First-principles data

[rVV10] Ge2Y2Te5 (space group P-3m1): cell volume per atom = 32.2 Å^3/atom
[PET-OMAD-S (machine-learned potential)] Si2CGe (space group P3m1), +0.5% biaxial strain in the (0001) plane: cell volume per atom = 15.1 Å^3/atom
[PET-OMAD-S+D3(BJ) (machine-learned potential)] RbKHgO2 (space group I4mm), +1.2% uniaxial strain along [001]: cell volume per atom = 21.4 Å^3/atom
[MACE-MPA-0 (machine-learned potential)] Li-In compound LiIn (space group Pm-3m) (remark: without LO-TO splitting): highest-frequency Γ mode without LO–TO splitting = 281 cm-1
[PET-OMat-S+D3(BJ) (machine-learned potential)] In2SeS (space group P-6m2), P-6m2 order with 0% unlike pairs: cell volume per atom = 27.7 Å^3/atom
[PBE] titanium tungsten oxide (TiWO₅) (space group Amm2), +1.2% (010) biaxial strain: cell volume per atom = 13.5 Å^3/atom
[PET-OMAD-S (machine-learned potential)] Sr₃SiS (space group P3m1): cell volume per atom = 33.0 Å^3/atom
[PBE+D3(BJ)] molybdenum rhenium sulfide (Mo₃ReS₈) (space group Pmm2), ε_[100] = -0.5%, uniaxial: longest Mo–neighbour distance in the first coordination sphere = 2.441 Å, mean strain normal to the load axis = 0.109 %